## Pb4ZnS5 (I4)
HSE06 hybrid DFT results
ρ: 6.997 g/cm3
average distance from each atom to its closest neighbor: 2.624 angstrom
cell parameter a: 9.148 angstrom
c-axis length: 5.981 angstrom
Zn-site bond length averaged over the 5 nearest neighbours: 2.543 angstrom

## CuGa3Bi2Se2 (P-4m2)
r2SCAN meta-GGA results
ρ: 6.582 g/cm3
average distance from each atom to its closest neighbor: 2.565 angstrom
cell parameter a: 4.273 angstrom
c-axis length: 11.73 angstrom
Bi-site bond length averaged over the 4 nearest neighbours: 2.696 angstrom

## ZrInSi2 (P4/mmm)
r2SCAN meta-GGA results
ρ: 5.952 g/cm3
average distance from each atom to its closest neighbor: 2.899 angstrom
cell parameter a: 4.406 angstrom
c-axis length: 3.767 angstrom
Si-site bond length averaged over the 12 nearest neighbours: 2.971 angstrom

## Li2GeMoN4 (I-4)
HSE06 hybrid DFT results
ρ: 4.198 g/cm3
average distance from each atom to its closest neighbor: 1.912 angstrom
cell parameter a: 4.687 angstrom
c-axis length: 8.589 angstrom
Li-site bond length averaged over the 4 nearest neighbours: 2.123 angstrom

## BaAg2SiTe4 (I222)
r2SCAN meta-GGA results
ρ: 5.674 g/cm3
average distance from each atom to its closest neighbor: 2.714 angstrom
cell parameter a: 7.473 angstrom
b-axis lattice constant: 7.913 angstrom
c-axis length: 8.824 angstrom
Te-site bond length averaged over the 3 nearest neighbours: 2.822 angstrom

## IrGaGe (F-43m)
r2SCAN meta-GGA results
ρ: 10.83 g/cm3
average distance from each atom to its closest neighbor: 2.554 angstrom
cell parameter a: 5.899 angstrom
Ir-site bond length averaged over the 8 nearest neighbours: 2.554 angstrom

## SbAsSe3 (C2/m)
r2SCAN+D3(BJ) results
ρ: 5.537 g/cm3
average distance from each atom to its closest neighbor: 2.584 angstrom
cell parameter a: 13.70 angstrom
b-axis lattice constant: 3.869 angstrom
c-axis length: 9.894 angstrom
conventional-cell β: 97.30 degrees

## HgCd4STe4 (R3m)
r2SCAN meta-GGA results
ρ: 5.965 g/cm3
average distance from each atom to its closest neighbor: 2.749 angstrom
cell parameter a: 4.547 angstrom
c-axis length: 55.63 angstrom
average distance from the Cd site to the atoms in its nearest-neighbour shell: 2.770 angstrom

## Sr2Sn4SbAs3 (Cm)
r2SCAN meta-GGA results
ρ: 5.662 g/cm3
average distance from each atom to its closest neighbor: 2.886 angstrom
cell parameter a: 18.35 angstrom
b-axis lattice constant: 4.311 angstrom
c-axis length: 7.461 angstrom
conventional-cell β: 97.88 degrees

## ZrS (Cmcm)
r2SCAN meta-GGA results
ρ: 5.776 g/cm3
average distance from each atom to its closest neighbor: 2.642 angstrom
cell parameter a: 3.405 angstrom
b-axis lattice constant: 5.895 angstrom
c-axis length: 7.065 angstrom
average distance between S and its 6 nearest neighbours: 2.642 angstrom

## Ba3HfTiSnO9 (P3m1)
r2SCAN meta-GGA results
ρ: 7.242 g/cm3
average distance from each atom to its closest neighbor: 2.192 angstrom
cell parameter a: 5.796 angstrom
c-axis length: 7.103 angstrom
average distance between Sn and its 6 nearest neighbours: 2.074 angstrom
average distance between Ti and its 6 nearest neighbours: 1.991 angstrom

## La3LuS4F4 (Imm2)
r2SCAN meta-GGA results
ρ: 5.878 g/cm3
average distance from each atom to its closest neighbor: 2.523 angstrom
cell parameter a: 4.107 angstrom
b-axis lattice constant: 15.46 angstrom
c-axis length: 7.082 angstrom
average distance between La and its 3 nearest neighbours: 2.399 angstrom